formula & system & theory & remark & result \\
\hline
corundum (Al₂O₃) & P substitutional on O, charge 0, C2 symmetry, atom: the defect's P, with 4 Al as neighbours & r2SCAN & - & on-site force constant (stiffest axis, with all other atoms held) 40.3 eV/Å²; on-site force constant (middle axis, with all other atoms held) 28.4 eV/Å²; on-site force constant (softest axis, with all other atoms held) 9.44 eV/Å² \\
Si(110), with one H on each top Si atom & etch step (*Si)(*SiH)2SiBr + HCl(g) → (*Si)(*SiH)SiBrCl + *SiH2 (HCl breaking the Si-Si chain bond), 1.25 nm² cell & rev-vdW-DF2//r2SCAN+rVV10 & not checked against measurements & adsorption energy before reaction (negative if bound) -0.22 eV; reaction energy (from the separated reactants to the product) 0.99 eV \\